Computed values

r2SCAN shifted to the HSE06 gap predicts that Sr4HfZr3O12 [P-1] has a refractive index n for 589 nm light polarised at 27° to the c axis of 2.01, a refractive index for 589 nm light polarised at an angle of 27° to the b-axis of 2.01 and an index of refraction along a at a wavelength of 589 nm of 2.02.

r2SCAN+U+rVV10 shifted to the HSE06 gap gives Tl2MnCl2F2 [I4/mmm] a refractive index perpendicular to the c axis at 589 nm of 2.08 and a n (E ∥ c, λ = 589 nm) of 2.02.

r2SCAN+rVV10 shifted to the HSE06 gap gives C14H12CdN6O6 [P2_1/c] a refractive index n for 589 nm light polarised at 4° to the c axis of 1.77, a refractive index along the b axis at 589 nm of 1.91 and a n(589 nm) nearly ⊥ bc of 2.12.

r2SCAN shifted to the HSE06 gap gives Ag6PdF8 [P-31m] a refractive index perpendicular to the c axis at 589 nm of 1.96 and a n (E ∥ c, λ = 589 nm) of 1.97.

r2SCAN+rVV10 shifted to the HSE06 gap predicts that TlAcGeS4 [P2_1/m] has a refractive index for 589 nm light polarised at an angle of 39° to the a-axis of 2.49, a refractive index along the b axis at 589 nm of 2.50 and a refractive index n for 589 nm light polarised at 22° to the c axis of 2.57.

r2SCAN shifted to the HSE06 gap gives Eu(SeO3)Cl [Pnma] an index of refraction along a at a wavelength of 589 nm of 1.91, a refractive index along the b axis at 589 nm of 1.91 and a n (E ∥ c, λ = 589 nm) of 2.05.

r2SCAN shifted to the HSE06 gap predicts that BaCuHg2F8 [P-1] has a refractive index for 589 nm light polarised at an angle of 38° to the b-axis of 1.64, a refractive index n for 589 nm light polarised at 34° to the c axis of 1.67 and a refractive index for 589 nm light polarised at an angle of 23° to the a-axis of 1.69.

r2SCAN+rVV10 shifted to the HSE06 gap gives Na4EuSi2Se6 [C2] a refractive index n for 589 nm light polarised normal to (001) of 2.10, a refractive index along the b axis at 589 nm of 2.26 and an index of refraction along a at a wavelength of 589 nm of 2.26.

r2SCAN+rVV10 shifted to the HSE06 gap predicts that GdTbAg2Te4 [Cmm2] has an index of refraction along a at a wavelength of 589 nm of 3.87, a refractive index along the b axis at 589 nm of 3.84 and a n (E ∥ c, λ = 589 nm) of 3.77.

r2SCAN+rVV10 shifted to the HSE06 gap gives C18H28N2O9 [C2] a refractive index at 589 nm for light polarized nearly perpendicular to the ab plane of 1.60, a refractive index along the b axis at 589 nm of 1.72 and a refractive index for 589 nm light polarised at an angle of 9° to the a-axis of 1.74.

r2SCAN+rVV10 shifted to the HSE06 gap gives DyHCl2 [P63/mmc] a refractive index perpendicular to the c axis at 589 nm of 2.04 and a n (E ∥ c, λ = 589 nm) of 1.91.

r2SCAN+U shifted to the HSE06 gap gives Na2Co2TeO6 [C2/m] a refractive index n for 589 nm light polarised normal to (001) of 1.77, a refractive index for 589 nm light polarised at an angle of 7° to the a-axis of 1.91 and a refractive index for 589 nm light polarised at an angle of 7° to the b-axis of 1.92.

r2SCAN+rVV10 shifted to the HSE06 gap gives CdSn2O2BrCl [Cm] a refractive index n for 589 nm light polarised normal to (001) of 2.22, a refractive index along the b axis at 589 nm of 2.31 and an index of refraction along a at a wavelength of 589 nm of 2.39.

r2SCAN+rVV10 shifted to the HSE06 gap gives C8H8O2S2 [P-1] a refractive index for 589 nm light polarised at an angle of 30° to the a-axis of 1.89, a refractive index for 589 nm light polarised at an angle of 31° to the b-axis of 2.00 and a refractive index n for 589 nm light polarised at 18° to the c axis of 3.60.

r2SCAN+rVV10 shifted to the HSE06 gap predicts that C7H14ClNS2Sn [P-1] has a refractive index for 589 nm light polarised at an angle of 50° to the a-axis of 1.71, a refractive index n for 589 nm light polarised at 36° to the c axis of 1.88 and a refractive index for 589 nm light polarised at an angle of 52° to the b-axis of 1.91.

r2SCAN shifted to the HSE06 gap predicts that Rb2NpO3 [Cmc21] has an index of refraction along a at a wavelength of 589 nm of 1.74, a refractive index along the b axis at 589 nm of 1.85 and a n (E ∥ c, λ = 589 nm) of 2.01.

r2SCAN+U shifted to the HSE06 gap predicts that Cd2CoF6 [P4_2/mnm] has a refractive index perpendicular to the c axis at 589 nm of 1.55 and a n (E ∥ c, λ = 589 nm) of 1.58.

r2SCAN+rVV10 shifted to the HSE06 gap gives C28H26CuN4O6 [P-1] a refractive index for 589 nm light polarised at an angle of 49° to the b-axis of 1.54, a refractive index n for 589 nm light polarised at 27° to the c axis of 1.86 and a refractive index for 589 nm light polarised at an angle of 31° to the a-axis of 1.96.

r2SCAN+rVV10 shifted to the HSE06 gap gives Ba2SiPo2S2 [P21/m] a refractive index along the b axis at 589 nm of 2.67, a n(589 nm) for E ⊥ bc of 2.76 and a n (E ∥ c, λ = 589 nm) of 3.18.

r2SCAN+U shifted to the HSE06 gap gives LiMn2(PO4)2·2H2O [P1] a refractive index for 589 nm light polarised at an angle of 46° to the b-axis of 1.62, a refractive index for 589 nm light polarised at an angle of 42° to the a-axis of 1.79 and a refractive index n for 589 nm light polarised at 39° to the c axis of 1.81.

r2SCAN shifted to the HSE06 gap gives Rb3K2TlF6 [C2/m] a refractive index n for 589 nm light polarised at 28° to the c axis of 1.55, a refractive index for 589 nm light polarised at an angle of 14° to the a-axis of 1.55 and a refractive index along the b axis at 589 nm of 1.56.

r2SCAN shifted to the HSE06 gap predicts that K2BiInO4 [P2/m] has a refractive index n for 589 nm light polarised normal to (001) of 2.07, a refractive index along the b axis at 589 nm of 2.19 and an index of refraction along a at a wavelength of 589 nm of 2.25.

r2SCAN shifted to the HSE06 gap predicts that barium difluoride (BaF2) [P-62m] has a refractive index perpendicular to the c axis at 589 nm of 1.57 and a n (E ∥ c, λ = 589 nm) of 1.56. In experiments on BaF2 (Fm-3m), the refractive index is 1.45 and the refractive index is 1.46 (at 588 nm).

r2SCAN shifted to the HSE06 gap gives Li2Sr3Si2 [Pbcm] an index of refraction along a at a wavelength of 589 nm of 5.29, a refractive index along the b axis at 589 nm of 3.94 and a n (E ∥ c, λ = 589 nm) of 3.82.